HSE06 run on wurtzite GaN, (Ca_Ga + V_N) complex, charge +1, spin 1/2, about Cs symmetry, nucleus: Ga with 4 N at 1.93 to 2.03 Å, 6.27 Å from the atom with the most spin finished: ⁶⁹Ga quadrupole coupling constant = 20.1 MHz, electric field gradient asymmetry parameter = 0.38, spin density integrated over the atom's Voronoi cell = 0.002 electrons, Ns↑ − Ns↓ in the atom's PAW sphere = 0.001 electrons, site-projected net spin of p character (PAW sphere) = 0.001 electrons
DD-PBE0 on HSE06 geometries run on monoclinic Ga2O3, (Li_Ga + V_O) complex, charge +2, spin 1, on the Ga site with 4 O at a mean 1.84 Å and the O site with 3 Ga at a mean 1.91 Å, about Cs symmetry, nucleus: Ga with 6 O at 1.92 to 2.06 Å, 2.02 Å from the atom with the most spin, mean of 2 alike (remark: the sign means little, as η is near 1) finished: ⁶⁹Ga quadrupole coupling constant = 11.3 MHz